Computed values

Formula  Case  Functional  Result
gaseous CCl  -  PBE0-D3(BJ)  molecular dipole moment 1.50 D; HOMO level -6.40 eV; calculated energy difference between the LUMO and the HOMO 3.06 eV; zero point energy 5.3 kJ/mol; standard-state entropy at 298 K 224 J/(mol K); strongest infrared absorption peak, harmonic wavenumber 887 cm⁻¹
gaseous Se(OH)  -  PBE0-D3(BJ)  molecular dipole moment 1.38 D; HOMO level -6.61 eV; calculated energy difference between the LUMO and the HOMO 2.92 eV; zero point energy 33.9 kJ/mol; standard-state entropy at 298 K 252 J/(mol K); strongest infrared absorption peak, harmonic wavenumber 3846 cm⁻¹
gaseous SiF3(StBu)  -  PBE0-D3(BJ)  molecular dipole moment 3.35 D; HOMO level -7.69 eV; calculated energy difference between the LUMO and the HOMO 7.29 eV; zero point energy 351.3 kJ/mol; standard-state entropy at 298 K 435 J/(mol K); strongest infrared absorption peak, harmonic wavenumber 859 cm⁻¹
pair of neutral F and Sc atoms in vacuum  lowest state identified, negative values mean the scandium end is negative  scalar-relativistic r2SCAN  dipole moment at R = 1.5 Å -0.12 D
gaseous NH2SiH2NHSiH2F  -  ωB97X-D3(BJ)  μ 1.09 D
gaseous [Ba(NEtMe)2]2  -  PBE0-D3(BJ)  molecular dipole moment 8.17 D; HOMO level -4.15 eV; calculated energy difference between the LUMO and the HOMO 3.17 eV; zero point energy 1134.7 kJ/mol; standard-state entropy at 298 K 787 J/(mol K); strongest infrared absorption peak, harmonic wavenumber 2876 cm⁻¹
gaseous AlHF2  name: difluorohydridoaluminium  ωB97M-V without VV10//ωB97X-D3(BJ)  dipole moment μ 1.42 D
pair of neutral Sb and La atoms in vacuum  lowest state identified, negative values mean the lanthanum end is negative  scalar-relativistic r2SCAN  dipole moment at R = 2.4 Å 6.66 D; dipole moment at R = 2.6 Å 7.53 D